Computed values

formula; system; method; remark; result
rs-ZnO with 16.7 cation% Cd; cell and ions relaxed to zero stress, single Zn₄₀Cd₈O₄₈ SQS cell; HSE06 on r²SCAN+rVV10 geometries; this method missed its lab check; theoretical energy band gap (counting any defect levels) 2.1 eV
polar orthorhombic (Pca21) HfO2; (011) film at +1% biaxial strain, lowest unconstrained path found for polarization reversal in 32 formula units; HSE06 on r²SCAN+rVV10 geometries; the saddle is unconfirmed; theoretical energy band gap (at the transition state) 6.2 eV
(11-20) 180° domain wall in R3c LiNbO₃; Y-wall, c-plane biaxial strain +2%; HSE06 on r²SCAN+rVV10 geometries; not checked against measurements; "theoretical energy band gap (of a single domain, on the supercell's k-mesh) 5.0 eV; theoretical energy band gap (with the walls, on the supercell's k-mesh) 4.5 eV; ΔE_VBM relative to a single domain 0.06 eV; ΔE_CBM (vs. single domain) -0.44 eV"
polar orthorhombic (Pca21) ZrO2 with Tm on 18.8% of the cation sites and compensating vacancies on 4.69% of the O sites; stress-free, one quasi-random Zr26Tm6O61 cell; DFT-r2SCAN; "not checked against measurements; the polar phase is strongly distorted; 4f levels left out"; theoretical energy band gap (counting any defect levels) 4.1 eV
P21/c monoclinic phase of Hf₀.₅Zr₀.₅O₂ with Sc dopants on 3.12% of cation sites and Ta co-dopants on 3.12%; cell and ions relaxed to zero stress, single Hf₁₅Zr₁₅ScTaO₆₄ SQS cell; r²SCAN+rVV10; not checked against measurements; theoretical energy band gap (counting any defect levels) 4.1 eV
h-BN-like Al₀.₇₅Sc₀.₂₅N with 18.8% Zr and 6.25% compensating vacancies on the cation sublattice, constrained to be planar; cell and ions relaxed to zero stress, single Al₂₄Sc₁₂Zr₉N₄₈ SQS cell; HSE06 on r²SCAN+rVV10 geometries; this method missed its lab check; theoretical energy band gap (counting any defect levels) 2.4 eV
Mg-Ta co-doped wurtzite AlN with 8.33% Mg and 4.17% Ta on the cation sites; cell and ions relaxed to zero stress, single Al₄₂Mg₄Ta₂N₄₈ SQS cell; DFT-HSE06; this method missed its lab check; theoretical energy band gap (counting any defect levels) 4.3 eV
polar orthorhombic (Pca21) ZrO2 with La on 12.5% of the cation sites and Ta on 12.5% of the cation sites; stress-free, one quasi-random Zr24La4Ta4O64 cell, uniform polarization reversal through the tetragonal structure; HSE06 on r²SCAN+rVV10 geometries; the polar phase is strongly distorted; theoretical energy band gap (at the transition state) 5.4 eV
monolayer WSe2 on a polar monolayer of α-In2Se3-type Ga2Se3; 2×2 on √3×√3 cells, rotated by 30°, the polar layer strained to fit, the polar layer's dipole towards WSe2, which lies on its fourfold side; HSE06 on r²SCAN+rVV10 geometries; not checked against measurements; theoretical energy band gap 1.9 eV
monoclinic (P21/c) ZrO₂ with La on 12.5% and Ce on 6.25% of cation sites and compensating vacancies on 3.12% of O sites; cell and ions relaxed to zero stress, single Zr₂₆La₄Ce₂O₆₂ SQS cell; HSE06 on r²SCAN+rVV10 geometries; not checked against measurements; theoretical energy band gap (counting any defect levels) 3.8 eV
Sb-doped polar orthorhombic Hf₀.₅Zr₀.₅O₂ (Pca2₁) with Sb on 18.8% of cation sites and charge-compensating vacancies on 4.69% of O sites; cell and ions relaxed to zero stress, single Hf₁₃Zr₁₃Sb₆O₆₁ SQS cell; DFT-HSE06; not checked against measurements; theoretical energy band gap (counting any defect levels) 3.5 eV
wurtzite ZnO containing 4.17 at.% calcium relative to total cations; no applied stress, one quasirandom Zn₄₆Ca₂O₄₈ supercell, single-domain homogeneous reversal by way of the h-BN-type structure; HSE06 on r²SCAN+rVV10 geometries; -; theoretical energy band gap (at the transition state) 2.8 eV
monolayer SnTe in the SnS structure; biaxial strain of +4%, optimized from a polar starting geometry; HSE06 on r²SCAN+rVV10 geometries; not checked against measurements; theoretical energy band gap 1.4 eV
van der Waals stack of two oppositely oriented ZrSe₂ monolayers in the AbC AcB arrangement; under a normal load of 8 GPa, stacking sequence read from the bottom, uppercase = anion; r²SCAN+rVV10; not checked against measurements; theoretical energy band gap 0.8 eV
Sc-doped polar orthorhombic ZrO₂ (Pca2₁) with Sc on 6.25% of cation sites and charge-compensating vacancies on 1.56% of O sites; (001) epitaxial film, biaxial strain of +2%, alloy modelled by one Zr₃₀Sc₂O₆₃ SQS, spatially uniform switching where the spacer layers turn polar and the polar layers turn into spacers; HSE06 on r²SCAN+rVV10 geometries; -; theoretical energy band gap (at the transition state) 5.1 eV
wurtzite GaN with Zn on 8.33% of the cation sites and Zr on 8.33% of the cation sites; stress-free, one quasi-random Ga40Zn4Zr4N48 cell; DFT-PBEsol; the same calculation in HSE06 missed its lab check; theoretical energy band gap (counting any defect levels) 1.6 eV